Computed values

## beta-Ge3N4 (P63/m), +3.6% uniaxial strain along [1-100], other dimensions held
PBEsol results
remark: doubtful
hole mass (harmonic mean over directions): 3.889 m_e
energy relative to the unstrained cell: 14.08 meV/atom

## C8Cr7Ru6 (P6/m)
PBE results
net magnetic moment: 0.03 μB per atom

## As2Ga3P (Pmm2), +2% biaxial strain in the (100) plane
PBEsol results
hole mass (harmonic mean over directions): 0.089 m_e
energy relative to the unstrained cell: 7.765 meV/atom
mean in-plane stress, positive in tension: 3.012 GPa

## GeHf2O8Ti (P2), -0.75% uniaxial strain along [001]
r2SCAN results
longest distance from Hf to its first shell of neighbours: 2.107 Å
mean transverse strain: 0.261 %

## In4GaAlN6 (Cm)
PBEsol results
hole mass (harmonic mean over directions): 0.161 m_e

## N3Sc2V (P-3m1), +3.6% uniaxial strain along [11-20]
LDA results
lattice constant a: 3.039 Å
lattice constant c: 7.379 Å
density: 5.038 g/cm³
mean distance to the nearest neighbour: 2.109 Å
shortest distance from N to its first shell of neighbours: 2.052 Å
longest distance from N to its first shell of neighbours: 2.207 Å

## F2GeN2V (Pm)
PBEsol results
formation energy: -1.26 eV per atom

## CoPtRuSi6 (I4mm)
PET-OMat-S (machine-learned potential) results
lowest optical phonon at the zone centre (negative if imaginary): 86.98 cm⁻¹

## CuSbSr (P63/mmc)
r2SCAN results
formation energy: -0.84 eV per atom

## C2Si (P-3m1), +0.5% biaxial strain in the (0001) plane
r2SCAN results
energy relative to the unstrained cell: 0.722 meV/atom
mean in-plane stress, positive in tension: 2.926 GPa

## Pt2MnGa (Fm-3m)
PBEsol results
density of states within about 0.2 eV of the Fermi level: 0.518 states/eV per atom
mean Fermi velocity: 6.036 10⁵ m/s
spin polarisation near the Fermi level: -18.33 %
largest spin moment on one atom: 3.671 μB

## Be2CdN2 (P-3m1)
PET-MAD-S 1.6 (machine-learned potential) results
remark: without LO-TO splitting
highest zone-center phonon frequency: 698 cm⁻¹

## Tb3Eu2In3 (P63/mcm)
PBE+U results
volume: 31.1 Å³ per atom

## rock-salt InN (Fm-3m)
LDA results
remark: doubtful: the gap is so narrow that the bands may be crossed or inverted
calculated smallest direct gap: 0.954 eV
observed: InN (P63mc): band gap 0.7 eV (approximate)

## HfSe4V (C2/m)
r2SCAN+rVV10 results
calculated band gap: 0.00 eV

## ordered BiGa0.5In0.5Se3 (P-6m2)
PBEsol results
formation energy: -0.30 eV per atom

## N2ScY (P4/mmm)
r2SCAN results
bulk modulus: 186 GPa

## O6ScSr2V (P4/mmm)
PET-OMat-S (machine-learned potential) results
volume: 12.8 Å³ per atom

## MoReS2Te2 (Imm2), +1% biaxial strain in the (001) plane
PBEsol results
volume: 21.5 Å³ per atom

## H2O5SZn (P-1), -3.6% biaxial strain in the (100) plane
r2SCAN results
hole mass (harmonic mean over directions): 1.985 m_e
energy relative to the unstrained cell: 13.07 meV/atom
mean in-plane stress, positive in tension: -5.580 GPa

## W2TiMoSe8 (Pmm2), at 0.5 GPa
PBE+D3(BJ) results
density of states within about 0.4 eV of the Fermi level: 0.319 states/eV per atom

## ordered Sn0.5Si0.5C (P3m1), +3% uniaxial strain along [1-100]
LDA results
mean electron effective mass: 0.38 electron masses

## ordered MoS0.75SeTe0.25 (Pm), -1% uniaxial strain along [010]
HSE06@PBE results
calculated band gap: 1.01 eV

## ordered Ta0.5Nb0.5C (P-6m2)
PBEsol results
volume: 12.9 Å³ per atom